Simulation summary

Formula; Space group; Functional; Median energy of the optical transitions [eV]; Energy of mixing from Ti2Pt2InSb and Ti2Pt2AlSb in the I-42d structure [meV/atom]; Hole mass (harmonic mean over directions) [m_e]
ordered Ti2Pt2Al0.5In0.5Sb; I-4; PBEsol; 2.378; -1.558; 0.910